Simulation summary

GaZn6CuBa2 (R-3m) / DFT (r2SCAN) / formation energy from the elements -0.24 eV per atom
CsRb3Zn2F9 (P-3m1) / DFT (r2SCAN) / formation energy from the elements -2.65 eV per atom
In6Zr5 (Immm) / DFT (r2SCAN) / Re(ε) at 633 nm 0.17 / ε″(633 nm) 21
ZnPd3La2 (Fmmm) / DFT (r2SCAN) / calculated band gap Eg 0.00 eV
Li3B5O10H2 (P41212) / DFT (r2SCAN) / compression modulus 77 GPa
Bi8Ag3Ca4 (P-4m2) / r2SCAN+rVV10 / wavelength at the reflectance minimum 490 nm / reflectance at the local minimum of the reflection spectrum 34 %
Mg2AsO4F (Cc) / DFT (r2SCAN) / effective mass of holes at 17° to the bc-plane normal 44 m_e / hole mass transverse to that direction 8.3 m_e
Ba2MgIn (Cmcm) / DFT (r2SCAN) / Ba-5d N(EF) per eV per Ba atom 0.75 / In-5s N(EF) per eV per In atom 0.023 / In-5p N(EF) per eV per In atom 0.46
CoMg30YO32 (P4/mmm) / r2SCAN+U / site-resolved magnetic moment (Co) 1.85 μ_B
ZnPd3La2P4 (P-4m2) / DFT (r2SCAN) / spectral reflectance R(λ) at 450 nm 46 % / spectral reflectance R(λ) at 550 nm 43 % / spectral reflectance R(λ) at 633 nm 41 % / spectral reflectance R(λ) at 650 nm 41 %
Pd2BaSi (Pmmn) / DFT (r2SCAN) / volume-normalised absorption cross-section of a small spherical particle in water over 400–700 nm 27 μm²/μm³ / volume-normalised absorption cross-section of a small spherical particle in water over 700–1350 nm 4.7 μm²/μm³
GaMnTeO6 (C2/c) / r2SCAN+U / magnitude of the spin contribution to the manganese magnetic moment in the presence of SOC 3.47 μ_B / net spin moment with SOC 4.00 μB per formula unit